Simulation summary

When a (110)-oriented tetragonal Sc₂InGaN₄ surface (P4/mmm) (4.5 Å slab) is calculated with PBEsol, the ionization potential is 4.05 eV.